Computed values

PBEsol predicts that Mg4Zn3O7 [R-3m] (+2.25% uniaxial strain along [0001]) has a lattice parameter a of 2.988 Å, a c lattice constant of 52.32 Å, a volumetric mass density of 4.991 g/cm3, an average distance from each atom to its closest neighbor of 2.118 Å, a shortest center-to-vertex distance in the O coordination polyhedron of 2.107 Å and a longest O–X distance (X = first-shell neighbor) of 2.151 Å.

PBE gives Fe6CoNi [Amm2] a net magnetic moment μ of 2.17 μB/atom.